At the HSE06 level, the carbon–gallium complex (C_Si–Ga_Si) in 4H-SiC (4H polytype, charge 0, spin 1/2, on the hexagonal site of Si and the quasi-cubic site of Si, about Cs symmetry, nucleus: C with 1 C at 1.68 Å and 3 Si at 1.93 Å, 2.59 Å from the atom with the most spin) shows a smallest-magnitude principal value of the ¹³C hyperfine tensor of 17.4 MHz, a principal ¹³C hyperfine coupling constant of intermediate magnitude of 17.6 MHz, a ¹³C hyperfine principal value A_zz (largest in magnitude) of 33.4 MHz and a core contribution to A_iso(¹³C) of -5.45 MHz.